DFT results

- CaAu2GaGe (space group P4/nmm), neutral Au-on-Ca antisite, 30-atom cell, from the pure elements: r²SCAN+SOC (remark: doubtful: it includes the strain energy of another functional's geometry) formation energy 3.74 eV